Task: estimate the r2SCAN+U+rVV10 result for the barium iron bromide BaFeBr₄ [I4₁22, tetragonal].
Answer: me* in the ab plane 32 m0

Q: What does r2SCAN give for the barium lead oxide Ba₂Pb₃O₈ [C2/m, monoclinic]?
A: The stiffness matrix element C44 is 33.0 GPa, the stiffness matrix element C55 is 40.5 GPa, the stiffness matrix element C66 is 13.4 GPa, the stiffness matrix element C15 is -2.1 GPa, the stiffness matrix element C25 is -2.4 GPa and the stiffness matrix element C35 is -8.5 GPa.

Q: What does r2SCAN+rVV10 give for the sodium manganese hafnium telluride Na₂MnHf₂Te₆ [C2/m, monoclinic]?
A: The average QTAIM charge of Na is 0.85 e, the average QTAIM charge of Mn is 1.04 e, the average QTAIM charge of Hf is 1.89 e and the average QTAIM charge of Te is -1.08 e.

Task: estimate the r2SCAN+U result for Cr1 Fe3 Mn2 O24 P6 [P1, triclinic].
Answer: average QTAIM charge of Mn 1.79 e, average QTAIM charge of Fe 2.06 e, average QTAIM charge of Cr 2.18 e, average QTAIM charge of P 3.90 e and average QTAIM charge of O -1.47 e

Task: estimate the HSE06 result for Co10 Ge3 O16 [R3̄m, rhombohedral].
Answer: calculated Eg (direct) 3.27 eV

Task: estimate the r2SCAN result for HfNiIrGa intermetallic [I4̄m2, tetragonal].
Answer: shear modulus 50.8 GPa, E-modulus 141 GPa, Poisson ratio (ν) 0.38, crystallographic density Dx 14 g/cm3, bulk modulus B 200 GPa and universal anisotropy factor AU 5.9

Task: estimate the r2SCAN result for Sr8Pd5Au [I-4].
Answer: bulk modulus B 34 GPa

Q: What does r2SCAN give for Cr₂CoNi₆ intermetallic [Fmmm, orthorhombic]?
A: The absolute value of eQV_zz/h at the cobalt nucleus is 32.8 MHz and the highest pure quadrupole resonance frequency of cobalt is 6.89 MHz.

Task: estimate the r2SCAN+rVV10 result for C₈H₁₅N₃S [P1̄, triclinic].
Answer: mean C Bader volume 8.1 Å3, mean H Bader volume 6.0 Å3, mean N Bader volume 14.5 Å3 and mean S Bader volume 29.9 Å3

Q: What does r2SCAN+U give for CaCuCmO₃Cl [P4/nmm, tetragonal]?
A: The net magnetisation is 0.00 μB per formula unit.

Task: estimate the GW (G0W0 from r2SCAN) result for cinnabar-type mercury selenide [P3₂21, trigonal].
Answer: calculated Eg 1.49 eV
Experimentally, HgSe (F-43m) has a band gap of 0.0 eV (zero-gap material).

Q: What does r2SCAN give for Au2 Cu1 Mg2 Sc2 Zn1 [P4̄m2, tetragonal]?
A: The resistivity × MFP, worst axis is 11.7 ×10⁻¹⁶ Ω m².